Calculated properties

4H-ZnS in P63mc, biaxial ε_∥ = -1.6%, (0001) plane by PBEsol -> min. optical phonon freq. at Γ (imag. as negative) 47.78 1/cm
AlGaN2 (aluminum gallium nitride) in Pmma by LDA -> calculated E_g 1.47 eV
Cs2HgCl4 (cesium mercury chloride) in P21 by PBEsol -> electron effective mass m* 0.64 m₀
Sr3HfTi2O9 (strontium hafnium titanium oxide) in P4/mmm, biaxial ε_∥ = -0.8%, (110) plane by HSE06 -> calculated E_g 3.29 eV
MoCoP2 in P-3m1 by PBE -> average DOS within approximately ±0.2 eV of the Fermi level 0.555 states/eV per atom, avg. Fermi velocity v_F 3.885 10⁵ m/s
InGa2AlSb4 (indium gallium aluminum antimonide) in Cm by r2SCAN (remark: doubtful: it includes the strain energy of another functional's geometry) -> E_f -0.21 eV atom⁻¹
10H-SiC in P3m1, uniaxial strain ε = -3.6% along [0001] by EDIP (force field) -> strain energy 17.36 meV/atom, σ_uniaxial (tensile > 0) -14.76 GPa
CdFe2Al2O7 (cadmium iron aluminum oxide) in C2/c by PBE+U -> largest local magnetic moment (spin contribution) 4.200 μ_B
TaP in P63/mmc, at 5 GPa by PBE -> average DOS within approximately ±0.2 eV of the Fermi level 0.342 states/eV per atom, avg. Fermi velocity v_F 3.869 10⁵ m/s
NbZrTi2Si4 (niobium zirconium titanium silicide) in Pmmm by PBEsol -> E_f -0.55 eV atom⁻¹
AgIn2Sn2 intermetallic in I4/mmm, uniaxial strain ε = -1% along [110] by PBEsol (remark: doubtful) -> strain energy 0.336 meV/atom
calcite-type FeBO3, uniaxial strain ε = +0.8% along [0001] by r2SCAN (remark: not the ground state) -> average strain perpendicular to the loading direction -0.174 %
CaPtCdSn in Amm2, -3% biaxial strain in the (010) plane by PBEsol (remark: doubtful: the k-mesh, or the interpolation on it, may be too coarse) -> average DOS within approximately ±0.2 eV of the Fermi level 0.321 states/eV per atom
Ge in Ia-3 by Tersoff (force field) -> modulus of rigidity (Hill average) 37.67 GPa, Young's modulus (Voigt–Reuss–Hill average) 96.28 GPa, E − E_lonsdaleite 262.9 meV/atom, isotropic Poisson ratio (VRH) 0.278, Vickers hardness (empirical model) 5.689 GPa, polycrystalline longitudinal elastic wave velocity v_l 4.615 km/s [expt.: Ge (Fd-3m): shear modulus = 54.8 GPa, Young's modulus = 130 GPa, Poisson's ratio = 0.279, microindentation hardness = 800 kgf/mm² (single crystal), longitudinal speed of sound = 5.5 km/s (single crystal)]
Fe2Pt3Ni3 intermetallic in Pmmm by PBE (remark: doubtful: it includes the strain energy of another functional's geometry) -> E_f -0.15 eV atom⁻¹
Mg5Hg3 intermetallic in P63/mcm, +1.5% shear deformation between [1-100] and [11-20] by PET-MAD-S 1.6 (machine-learned potential) -> strain energy 0.433 meV/atom, τ_shear 0.409 GPa